Computed values

With r2SCAN+rVV10, we obtain for Cu2LiK2Cl6 (space group C2/m, #12) a shortest Cu–Cl distance of 2.17 Å, a shortest Li–Cl distance of 2.52 Å and a shortest K–Cl distance of 3.11 Å.

With r2SCAN+rVV10, we obtain for Bi7In12Mg (space group R-3, #148) a smallest indium–indium separation d_min of 3.08 Å, a shortest Mg–Bi distance of 3.14 Å and a shortest In–Bi distance of 3.15 Å.